Calculated properties

| Formula | Symmetry | Case | Functional | Remark | Result |
|---|---|---|---|---|---|
| (Si2O)≡Si• + H near the interface of Hf₀.₅Zr₀.₅O₂/SiO₂ on Si(001) | - | 0.6 Å into the Si from interface 1, the upper (001) face of Si against SiO2 | DFT-r2SCAN | one site in one model; a lower structure may be missing; the same calculation in HSE06 missed its lab check | energy gain on capture of a free H atom (positive if bound) without change of the charge state 0 3.55 eV; energy required to remove H as a free atom with EF at the top of the Si valence band 3.43 eV; hydrogen binding energy referenced to the free atom for a Fermi level in the middle of the silicon band gap (positive when bound) 3.55 eV; energy gained on binding a free hydrogen atom when the Fermi level lies at the conduction band minimum of silicon 3.55 eV |
| Si vacancy near the interface between SiO₂ and relaxed Si₀.₂₅Ge₀.₇₅(001) | - | 2.4 Å into the Si0.25Ge0.75 from interface 1, at a site bonded to 2 Ge + 2 Si, Fermi level at the VBM of Si0.25Ge0.75, against Si | DFT-HSE06 | one site in one model; includes a wider rearrangement of the stack; not checked against measurements | formation energy for a defect charge of -1 3.33 eV |
| O vacancy plus added NH near the interface between amorphous Al₂O₃ and the amorphous InGaZnO₄ beneath it | - | 6.4 Å into the amorphous InGaZnO4 from interface 1 | DFT-r2SCAN | one site in one model; shallow levels aren't counted; the passivant doesn't stay bonded at the defect; the defect moves or rebonds away from this site; includes a wider rearrangement of the stack; a more oxidized form may be more stable; its depth differs with its charge | lowest-formation-energy charge state with the Fermi level at the valence band edge of amorphous InGaZnO₄ 6 e |
| reaction Ti(N(CH3)2)2Cl2* → Ti(N(CH3)2)Cl2* + N(CH3)2* on Al-terminated γ-TiAl(110) precovered with 5.8 C2H5 per nm² | - | 1.37 nm² cell | RPBE//rev-vdW-DF2 | the surface itself rearranges; may include the slab's own magnetism; the layer rearranges into a higher form than its reference, and a lower one may exist; may include a further rebuilding of the surface; only an estimate, as no saddle converged; it binds differently on the clean surface | change in apparent activation energy relative to the clean surface, both measured from the gas phase 4.69 eV |
| rutile SnO₂ | P4₂/mnm | (Ta_Sn + Al_Sn) complex, charge +1, spin 1/2, about Cs symmetry, nucleus: O with 1 Al at 1.93 Å and 2 Sn at 2.10 Å, 2.7 Å from the atom with the most spin, mean of 2 alike | PBEsol on HSE06 geometries | - | isotropic part of the ¹⁷O hyperfine tensor -3.83 MHz; ¹⁷O dipolar hyperfine coupling T (A∥ = a_iso + 2T) -11.9 MHz; nuclear quadrupole coupling constant of ¹⁷O 4.92 MHz; spin-up minus spin-down electron count in the atom's Voronoi cell 0.078 electrons |
| (2×1)-O on Mo(110), 0.5 ML, threefold hollow adsorption | - | band of the in-plane vibration of H bonded to three Mo (mixed with the up-and-down vibration of H bonded to three Mo; the higher in wavenumber of 2 such; one mode per cell) at the reacting site after the step N2H4 → NHNH2* + H* (N2H4 dissociates at a bond to H), 1.1 nm² cell | rev-vdW-DF2 | such values missed their lab check in r2SCAN+rVV10; the product may have lower forms | harmonic frequency 898 1/cm |
| BN | F4̄3m | V_N defect, net spin 1 μB at charge +2 and 0 μB at charge +1 | DFT-HSE06 | - | ΔQ in the one-dimensional configuration coordinate diagram (+2/+1) 1.03 amu^½ Å; maximum displacement of any atom between the q = +2 and q = +1 geometries 0.15 angstrom |
| a-InZnO (In:Zn = 2:1) | - | O atom (bonded to 2 In and 2 Zn; 3.99 Å from the defect) at interstitial H (charge -1; as a hydroxyl; nearest metals Zn at 2.4 Å, Zn at 2.6 Å, In at 2.7 Å, In at 2.8 Å and In at 2.8 Å) | HSE06 on r2SCAN geometries | such values missed their lab check; a learned potential made the glass; it may ionize in a larger cell; metals trap two of the electrons, and in HSE06 such forms are almost never as stable as charge +1; the sign means little, as η is near 1 | ¹⁷O QCC (C_Q) -2.33 MHz |
| aqueous-phase H₃PO₄ attack cleaving the Ti–N linkage of the TiF₃-NHTi(OH)₃ cluster representing an oxidized titanium nitride surface | - | 3 further explicit waters, etchant at 1 mol/L, a path on which the metal first binds the new group | ωB97M-V/C-PCM//B3LYP-D4 | this method missed its lab check; includes the metal's uptake of water; the metal may hold too few waters; forms with a further bridge, which can be much lower, were left out | complexation free energy at 25 °C (reactant complex minus separated reactants) -68.2 kJ mol⁻¹; activation free energy from the separated reactants to the first transition state (Ti–O bond formation) at 25 °C -64.2 kJ mol⁻¹; G(intermediate) − G(separated reactants) at 25 °C (bond intact, new non-aqua ligand on the metal) -117.5 kJ mol⁻¹; product-complex free energy at 25 °C, referenced to the free reactants -167.1 kJ mol⁻¹ |
| Pt hopping along the Rh/TiN coincidence interface (Rh(111) ∥ TiN(111), Ti-terminated) | - | matched at 16:13 surface cells, rotated by 13.9°, TiN strained by -0.4% and -0.4% | RPBE | the same calculation in r2SCAN missed its lab check; an idealized interface; metastable, as the host can rebuild around the defect | energy difference between the substitutional Pt–vacancy pair on Rh sites and the most stable state of Pt there 1.30 eV |
| thermal Rh ALD recipe on Rh(211) with Rh(HFAC)(CO)₂ dosed first and H₂ second | - | doses: 10 Pa for 2 s then 100 Pa for 10 s, with 5 s purges, hfac: hexafluoroacetylacetonate | a mean-field microkinetic model on optB88-vdW//rev-vdW-DF2 (worse than guessing on published processes) | this model missed its lab check; every site acts as a step edge in the model; the precursor already loosens a ligand as it lands; the model has no sink for the precursor's carbon, so any that stays limits growth; no growth of Rh, with solid C favoured; that may be false, as this functional puts deposition too far uphill; not yet steady | net Rh growth per cycle at 100 °C 0.012 atoms/nm² |
| tetragonal SrTiO3 | I4/mcm | Ni on Ti's site, charge -2, spin 1, about C4h symmetry, nucleus: Ti with 6 O at 1.82 to 2.05 Å, 3.85 Å from the atom with the most spin, mean of 6 alike | DD-PBE0 on HSE06 geometries | not checked against measurements; some of the distortion may be the host's own | CQ(⁴⁷Ti) -15.7 MHz |
| wurtzite AlN | P6₃mc | (V_N + B_Al) complex, net spin 0 μB at charge +1 and 1 μB at charge 0 | DD-r2SCAN + one-dimensional multiphonon theory with HSE06 coupling | other routes probably dominate; such values missed their lab check badly, and real capture can be far faster | electron capture cross-section σn at room temperature via direct multiphonon emission, defect charge q = +1 before capture 1.2e-17 cm² |
| amorphous Ga₂O₃ (a-Ga₂O₃) | - | Ga atom (bonded to 4 O; 3.26 Å from the defect) at interstitial H (charge -1; as H on metal; nearest metals Ga at 1.6 Å, Ga at 2.5 Å, Ga at 3.0 Å, Ga at 3.2 Å and Ga at 3.3 Å) | LAK on r2SCAN geometries | such values missed their lab check; a learned potential made the glass; usually not the lowest form at this charge; includes a lasting rearrangement of the glass | ⁷¹Ga quadrupole coupling C_Q (eQV_zz/h) 5.6 MHz |
| S-substituted anatase TiO₂(001) (1.6 O per nm² replaced by S, starting from the bare surface) | - | 1.28 nm² cell | r2SCAN+rVV10 | the starting surface has a lower form | mean Bader charge of added S bonded to 2 Ti -0.99 e; mean length of the S-Ti bonds formed by added S with Ti coordination number 2 2.406 angstrom |
| dimerized Si₀.₅Ge₀.₅(100)-(2×1) with all dimer atoms singly capped by chlorine | - | etch step (*Ge)(*Si)GeCl2 + HCl(g) → (*Ge)GeCl3 + *SiH (HCl breaking the Ge-Si back bond; once the site has reacted with 1 HCl), at the Ge that starts bonded to Cl at 2.17, Cl at 2.18, Si at 2.41 and Ge at 2.45 Å, whose 2.41 Å bond breaks, 1.22 nm² cell | r2SCAN+rVV10 | includes the strain of a crowded layer; one random arrangement of the alloy | ZPE correction to the activation energy from the adsorbed state -0.08 eV; zero-point correction to the barrier measured from the separated reactants -0.05 eV; ZPE correction to the reactant adsorption energy 0.03 eV; ZPE(product) − ZPE(separated reactants) 0.07 eV |